Simulation summary

BaMg2O3 (space group C2/m); hybrid DFT (HSE06); computed minimum direct energy gap: 4.41 eV; computed energy gap including spin-orbit interaction: 4.25 eV
Ba3AlSb3 (space group No. 64); hybrid DFT (HSE06); computed VBM–CBM gap: 1.00 eV
Al2PN (space group R-3m); DFT (r2SCAN); crystallographic density Dx: 2.62 g cm⁻³; cohesive energy: 4.64 eV atom⁻¹
Sc2CoIn (space group No. 123); DFT (r2SCAN); rigidity modulus: 53 GPa; modulus of elasticity in tension: 131 GPa
MgCo2Si (space group No. 123); PBEsol+DMFT at 600 K with a fixed double counting; minimum of the magnetic-ion character at the VBM and at the CBM (DMFT, 0 if gapless or if the gap is set by a wide band): 0.00 %
strontium selenite (space group No. 11); DFT (r2SCAN); E_form: -2.05 eV atom⁻¹ [lab value: SrSeO3 (phase not stated): formation enthalpy -250.4 kcal/mol, or -2.172 eV/atom (298 K)]
Nb3Sb2Te5 (space group No. 217); r2SCAN+D4; computed minimum direct energy gap: 1.25 eV
Ta5Mo11 (space group No. 123), double counting: fixed, bands: r2scan, kelvin: 600; r2SCAN+DMFT at 600 K with a fixed double counting, paramagnetic; paramagnetic DMFT band gap: 0.0 eV; DMFT mass enhancement: 1.05; DMFT-calculated electronic heat capacity coefficient per f.u.: 18.7 mJ/(mol K²); DMFT local moment m_loc on long timescales: 0.08 Bohr magnetons; instantaneous on-site magnetic moment m_inst (DMFT): 1.733 Bohr magnetons